Simulation summary

S substituting for O (next to 1 Ge and 2 Ti) in HfTiGe2O8 (Pmmm) (6.25% S) was studied in BLYP, where its calculated widest gap near the Fermi level equals 0.683 eV and its calculated gap between filled and empty levels equals 0.683 eV.
A nanosheet of CdI2-type cobalt(II) bromide (4 monolayers) was studied in HSE12, where its net magnetic moment equals 1.0 μB per atom.
The (100) face of NiAg2Zn5 (I4/mmm, no. 139) (8.0-Å-thick slab) was studied in GAM (remark: doubtful), where its density of states within about 0.2 eV of the Fermi level equals 0.293 states/eV per atom.
TiCo4Al5 (P4/mmm) was studied in DFT-PBEsol, where its lattice constant a equals 2.810 Å and its lattice constant c equals 15.38 Å.
The (100) face of Sc5GeTe4 (I4/m, no. 87) (9.1-Å-thick slab) was studied in HSE12s+SOC, where its calculated band gap equals 0.0 eV.
Within DFT (LDA), Zr2ZnSi (Amm2) is found to have a calculated band gap of 0.0 eV.
Within r²SCAN+SOC, Ba3CuIn (C2/m) is found to have a density of states within about 0.2 eV of the Fermi level of 0.994 states/eV per atom.
Within PET-OMat-S (machine-learned potential), the (11-20) surface of BaIr (P63/mmc) (10.9 Å film) is found to have a surface energy of 0.6 J/m².
Within DFT-r2SCAN, P substituting for S (site 3 of 5) in Zn7S5Te2 (P1) (1 in 10) is found to have a lattice constant a of 3.865 Å, a lattice constant b of 8.948 Å, a lattice constant c of 9.797 Å, a mean distance from the doped site to its 4 nearest neighbours of 2.285 Å and a change in volume per atom of -0.135 %.
Within DFT-r2SCAN, the Se(As) defect (site 2 of 4) in BaIn2As2 (P2/m, no. 10) (site fraction 1/16) is found to have a lattice constant a of 10.35 Å, a lattice constant b of 4.381 Å, a lattice constant c of 13.43 Å, a mean distance from the doped site to its 3 nearest neighbours of 2.837 Å and a change in volume per atom of 0.750 %.
A neutral N vacancy (next to 4 Cr, 1 Mo and 1 Ta) in TaMo2CrN2 (P4mm) (24-atom cell, from the pure elements) was studied in DFT-PBEsol, where its formation energy equals 2.3 eV.
The Au(Pd) defect in Co3Pd (P4/mmm, no. 123) (site fraction 1/8) was studied in DFT-PBEsol, where its lattice constant a equals 2.575 Å, its lattice constant c equals 7.031 Å, its mean distance from the doped site to its 12 nearest neighbours equals 2.636 Å and its change in volume per atom equals 0.654 %.